Computed values

NiNb2O6 (space group P1) | r2SCAN+U | minimum niobium–oxygen bond distance d_min: 1.87 Å | minimum nickel–oxygen bond distance d_min: 2.02 Å
Cs2SrCdSb2 (space group Pmc21) | r2SCAN+rVV10 | minimum cadmium–antimony bond distance d_min: 2.97 Å | minimum strontium–antimony bond distance d_min: 3.36 Å | minimum cesium–antimony bond distance d_min: 3.57 Å
LuZn3N3 (space group P63/mmc) | DFT-r2SCAN | minimum zinc–nitrogen bond distance d_min: 1.94 Å | minimum lutetium–nitrogen bond distance d_min: 2.35 Å
NbSi (space group Cmcm) | DFT-r2SCAN | NN Si–Si separation: 2.39 Å | minimum niobium–silicon bond distance d_min: 2.62 Å